DFT results

PBEsol on HSE06 geometries gives a N-site vacancy in wurtzite aluminum nitride (charge 0, spin 1/2, about Cs symmetry, nucleus: Al with 4 N at 1.88 to 1.90 Å, 5.89 Å from the atom with the most spin, mean of 2 alike) a quadrupole coupling eQVzz/h of ²⁷Al of 1.93 MHz and a net spin on the atom (in its Voronoi cell) of 0.007 electrons.
PBEsol on HSE06 geometries predicts that an Al-site vacancy in theta-aluminium oxide (charge -2, spin 1/2, on the Al site with 4 O at a mean 1.77 Å, about Cs symmetry, nucleus: Al with 4 O at 1.73 to 1.77 Å, 3.18 Å from the atom with the most spin) has a quadrupole coupling eQVzz/h of ²⁷Al of -5.43 MHz and a net spin on the atom (in its Voronoi cell) of 0.000 electrons.